Calculated properties

Task: estimate the TASK on r2SCAN geometries result for Si:V (Fd-3m, [V] = 7.7×10²⁰ cm⁻³, 1.56% of Si sites) (neutral dopants in a periodic supercell, undoped r2SCAN lattice parameters, without SOC) (remark: not checked against measurements; its carriers are neither clearly free nor bound; the valence band edge is ill-defined).
Answer: centroid of the majority-spin V d resonance in the conduction band, measured from the valence band maximum 1.39 eV, bottom of the majority-spin V d level in the conduction band, above the valence band edge 1.10 eV, top of the majority-spin V d level in the conduction band above the valence band edge 1.92 eV, filling of the majority-spin V d level in the conduction band 0.0 % and V character of the majority spin V d-derived conduction-band level 50 %

Q: What does DFT (r2SCAN) give for 1.3×10²¹ cm⁻³ V-doped SiC (polytype 4H, P63mc, C-site dopant fraction 2.78%) (supercell with periodic neutral dopants, hexagonal site, 4 nearest-neighbour Si, lattice vectors of the undoped host (r2SCAN), site symmetry m, scalar-relativistic (no SOC)) (remark: not checked against measurements; another form is close in energy, and other methods may prefer it)?
A: The centroid of the majority-spin V d resonance in the conduction band, measured from the valence band maximum is 3.48 eV, the bottom of the majority-spin V d level in the conduction band, above the valence band edge is 3.08 eV, the top of the majority-spin V d level in the conduction band above the valence band edge is 4.23 eV, the filling of the majority-spin V d level in the conduction band is 0.0 % and the V character of the majority spin V d-derived conduction-band level is 47 %.